DFT results

The etch step (*Si)3Si(CH3) + HF(g) + HF(g) → (*Si)2SiF(CH3) + *SiH + HF(g) (HF breaking the Si-Si back bond, with a second HF as the proton's relay) on Si(111), with one CH3 on each top Si atom (1.15 nm² cell) was studied in RPBE//r2SCAN+rVV10 (remark: not checked against measurements; a better way to the gas may need less), where its desorption energy of the gas-phase product equals 0.05 eV.

The etch step (*O)2SiF2 + HF(g) + HF(g) → (*O)SiF3 + *OH + HF(g) (HF breaking the Si-O back bond, with a second HF as the proton's relay) on hydroxylated α-quartz SiO2(0001) with 9.7 geminal silanols per nm² (1.44 nm² cell) was studied in r2SCAN+rVV10 (remark: not checked against measurements; a better way to the gas may need less), where its product desorption energy equals 0.45 eV.